Calculated properties

Compound, Space group, Case, Method, Remark, Calculated Eg^dir [eV]
tin niobium oxide Sn2Nb2O7, #12, -, HSE06, -, 2.704
silicon(II) sulfide, #36, +0.75% uniaxial strain along [100], HSE06+D3(BJ), "doubtful: the cells may differ in a second way, such as a distortion that only some of them made, so their differences needn't come from the stated change", 0.781
hafnium(IV) silicate, #216, -, DSH, -, 9.410
ordered SnSe0.75Te0.25, #6, -, GW (G0W0 from r²SCAN), -, 1.075